DFT results

Compound & Symmetry & System & Theory & Remark & Result \\
\hline
zinc blende GaAs & F$\bar{4}$3m & Vac$_{As}$–Sn$_{Ga}$ complex, charge +1, spin 1/2, about Cs symmetry, nucleus: Ga with 4 As at 2.45 to 2.47 Å, 4.15 Å from the atom with the most spin & HSE06 & this charge is never the stable one & net spin on the atom (in its Voronoi cell) 0.026 electrons; net s spin on the atom (in its PAW sphere) 0.009 electrons; net p spin on the atom (in its PAW sphere) 0.012 electrons; net d spin on the atom (in its PAW sphere) 0.002 electrons \\
monoclinic ZrO2 & P21/c & Ca on Zr's site next to Ti on Zr's site, charge -1, spin 1/2, about C1 symmetry, nucleus: Ti with 6 O at 1.84 to 2.15 Å, part of the defect, 2.83 Å from the atom with the most spin & r2SCAN on HSE06 geometries & this charge is never the stable one & net spin on the atom (in its Voronoi cell) -0.021 electrons \\
3C-SiC & F$\bar{4}$3m & point defect Si$_{C}$, 3C polytype, charge +1, spin 1/2, about Cs symmetry, nucleus: Si with 3 C at 1.86 to 1.88 Å and 1 Si at 2.16 Å, 2.16 Å from the atom with the most spin, mean of 2 alike & r2SCAN on HSE06 geometries & - & net spin on the atom (in its Voronoi cell) 0.015 electrons \\
monoclinic HfO2 & P21/c & Sc on Hf's site, charge +1, spin 1, about C1 symmetry, nucleus: Hf with 7 O at 2.04 to 2.24 Å, 2.16 Å from the atom with the most spin & HSE06 & a lower, rearranged state exists & net spin on the atom (in its Voronoi cell) -0.011 electrons; net p spin on the atom (in its PAW sphere) -0.001 electrons; net d spin on the atom (in its PAW sphere) -0.011 electrons \\
3C-GaP & - & Si$_{Ga}$–O$_{P}$ complex, charge +1, spin 1/2, about Cs symmetry, nucleus: Si with 1 O at 1.64 Å and 3 P at 2.27 to 2.34 Å, part of the defect, 3.9 Å from the atom with the most spin & PBEsol on HSE06 geometries & this charge is never the stable one & net spin on the atom (in its Voronoi cell) 0.024 electrons \\
hexagonal La$_{2}$O$_{3}$ & - & point defect Co$_{La}$, charge +3, spin 5/2, about Cs symmetry, nucleus: La with 7 O at 2.32 to 2.75 Å, 3.4 Å from the atom with the most spin, mean of 2 alike & r2SCAN on HSE06 geometries & a lower, rearranged state exists & net spin on the atom (in its Voronoi cell) 0.001 electrons \\
wurtzite AlN & P63mc & Hf on Al's site next to a vacancy of Al, charge -1, spin 1/2, about C1 symmetry, nucleus: Al with 4 N at 1.87 to 1.89 Å, 1.89 Å from the atom with the most spin & r2SCAN on HSE06 geometries & - & net spin on the atom (in its Voronoi cell) 0.000 electrons \\
diamond cubic Si & Fd$\bar{3}$m & point defect Bi$_{Si}$, charge 0, spin 1/2, about Td symmetry, nucleus: Si with 4 Si at 2.36 Å, 6.67 Å from the atom with the most spin, mean of 4 alike & HSE06 & the cell is far too small for this state & net spin on the atom (in its Voronoi cell) 0.004 electrons; net s spin on the atom (in its PAW sphere) 0.001 electrons \\